First-principles data

Within r²SCAN, LaNdZr₂O₇ [Imma] (remark: 4f moments left out) is found to have a magnetic moment of 0.00 Bohr magnetons per atom.
Within r²SCAN, ZnAl2TiN4 [Pc] (remark: without LO-TO splitting) is found to have a maximum zone-center phonon frequency (no LO-TO splitting) of 776 1/cm.
Within PBEsol with the coupling to phonons, TiNb₂C₃ [C2/m] is found to have a γ of 7.40 mJ/(mol K²).
Ni2InGa [Pmm2] (no spin) was studied in r²SCAN, where its ΔE_f equals -0.30 eV atom⁻¹.
Within r²SCAN, Cu₂BeGeS₄ [I4̄] (temperature: 300) is found to have a lattice thermal conductivity κ_L in the c direction at room temperature from the phonon BTE with the r2SCAN functional of 8.31 W m-1 K-1.
Within HSE06, Y₃Au₃Sb₄ [I4̄3d] is found to have a calculated direct gap E_g^dir of 1.10 eV.
PrTbTe₂ [R3̄m] was studied in r2SCAN+rVV10, where its mean atomic volume equals 30.7 A^3/atom.
Within HSE06, Y₂Zr₃Pt₆Sb₆ [Cm] is found to have a calculated bandgap of 1.05 eV.
Within r2SCAN, intrinsic part, bands filled at 300 K, HfBi [P4/nmm] is found to have a r²SCAN intrinsic SHC for a spin current polarized along its flow direction of 4 ħ/e S/cm and a spin Hall conductivity (r2SCAN) of -207 ħ/e S/cm.
NaSc₃S₄ [R3̄m] (wavelength: 633, thickness: 10) was studied in PBEsol, for the best-conducting or the mean polarisation, where its ħω_p of the lowest plasmon (most conductive polarisation or polarisation average) equals 1.76 eV.
Be₅Ga₂N₂S₅ [R3m] was studied in r²SCAN, where its mass per unit volume equals 3.31 g/cm^3, its energy above the convex hull of competing phases equals 63 meV atom⁻¹ and its cohesive energy equals 4.52 eV atom⁻¹.
Within r2SCAN+rVV10, CsCl-type LiAu [Pm-3m] (no spin) is found to have a mass per unit volume of 11.69 g/cm^3, a cohesive energy of 3.21 eV atom⁻¹ and an electronic density of states at the Fermi level N(E_F) of 0.224 per eV per atom.
Within Boltzmann equation in PET-MAD, on a structure that the potential relaxed and DFT didn't, KHgSbTe₃ [Pnma] (temperature: 300) is found to have a mean relative phonon linewidth at room temperature (BTE, machine-learning potential) of 14.90 %.
Within r²SCAN, AuGaO₂ [R3̄m] is found to have an incompressibility of 179 GPa.
The (103) surface of V2MoH [I-4m2] was studied in r²SCAN, where its surface energy σ equals 2.41 J/m².
AlSiAs [P3m1] was studied in r²SCAN, where its modulus of elasticity in shear equals 51 GPa and its Young's modulus (Y) equals 126 GPa.
Within r2SCAN+rVV10, GeSe [C2/m] is found to have a ΔE_f of -0.16 eV atom⁻¹. As measured, GeSe (Pnma) has a formation enthalpy of -50.3 kJ/mol (298.15 K).
Within r2SCAN+rVV10, K₂CdGeSe₄ [Pca2₁] is found to have a magnetic moment of 0.00 Bohr magnetons per atom.
InS (indium monosulfide) [C2/c] was studied in r²SCAN, where its ΔE_f equals -0.58 eV atom⁻¹. When InS (Pnnm) is measured, the formation enthalpy is -33 kcal/mol (298 K).
Within r2SCAN, from the optical spectrum, Cs3Pt3In5 [P-6m2] is found to have an intraband plasma frequency of 2.40 eV.
Within r2SCAN+U, Cu3TiO4 [C2/m] is found to have a modulus of elasticity in shear of 37 GPa and a Young's modulus (Y) of 100 GPa.
Within PBEsol, TiTaB₂ [Pmc2₁] is found to have a mean atomic volume of 10.7 A^3/atom.
AlAsO₄ (aluminum arsenate) [I4₁md] was studied in Boltzmann equation in r2SCAN, where its relative coherence contribution to the lattice thermal conductivity at room temperature (BTE, r2SCAN) equals 1.78 %, its highest-to-lowest directional ratio of lattice thermal conductivity κ_l at room temperature obtained by solving the BTE with r2SCAN force constants equals 1.18, its lattice thermal conductivity along the least conductive direction at room temperature (BTE, r2SCAN) equals 26.29 W m-1 K-1, its r2SCAN Boltzmann-equation mean phonon linewidth relative to frequency at room temperature equals 0.84 % and its r2SCAN direction-averaged lattice thermal conductivity κ_L at room temperature equals 27.9 W m-1 K-1.
Within r²SCAN, NbAs (niobium arsenide) [I4₁md] is found to have a magnetic moment of 0.00 Bohr magnetons per atom.
AcTiO₃ [Pm3̄m] was studied in r²SCAN, where its intermediate-to-maximum principal plasma frequency ratio equals 1, its solar absorptivity of a planar surface equals 56 %, its luminous transmittance in daylight (10 nm film) equals 95 %, its plasmonic quality factor −ε_1/ε_2 at 633 nm equals 0.63 and its reflectance R at λ = 633 nm equals 36 %.
Within r2SCAN+U, BaNiO₃ (barium nickelate) [P6₃cm] is found to have a mass per unit volume of 6.12 g/cm^3 and an energy above the convex hull of competing phases of -69 meV atom⁻¹.
Within r2SCAN+rVV10, Sn2O3 [R-3] is found to have a mass per unit volume of 5.64 g/cm^3 and a cohesive energy of 4.77 eV atom⁻¹.
WTe₂ (tungsten ditelluride) [P6₃/mmc] was studied in HSE06+D3, where its static dielectric constant ε_0 equals 16.2.
LiNbZn6 [Fm-3m] was studied in r²SCAN, where its ΔE_f equals -0.16 eV atom⁻¹.
Within r²SCAN, Al₂TeS₄ [I4/m] is found to have a ΔE_f of -0.87 eV atom⁻¹.
Within r2SCAN+rVV10, Ag3CdIn4 [P1] is found to have a mean atomic volume of 21.8 A^3/atom.
A (011̄2)-oriented surface of NiSnO₃ (nickel stannate) [R3c] was studied in r2SCAN+U (remark: may be polar), where its surface energy σ equals 1.76 J/m².